According to r2SCAN+SOC, intermetallic CoNi6Cu2 (space group P-6m2) has an orbital moment per Co atom (M ∥ c) of 0.067 μ_B and a Co orbital moment for magnetization along the a axis of 0.066 μ_B.
According to r²SCAN, SrCa3La2Sb2O12 (space group P1) has a hole mass 5° off the (010) normal of 3.8 m_e, a hole effective mass at 3 degrees from the crystallographic a direction of 5.0 m_e and a hole mass 6° off the ab-plane normal of 10 m_e.
According to r2SCAN+rVV10, Ba2InAsSe5 (space group Cmc21) has a ΔEf of -1.33 eV atom⁻¹.
At the r2SCAN+rVV10 level, Sr4Ag3Bi8 (space group P-4m2) shows an Ag–Bi nearest-neighbor distance of 2.82 angstrom, a Bi–Bi nearest-neighbor distance of 3.32 angstrom, a Sr–Ag nearest-neighbor distance of 3.32 angstrom and a Sr–Bi nearest-neighbor distance of 3.41 angstrom.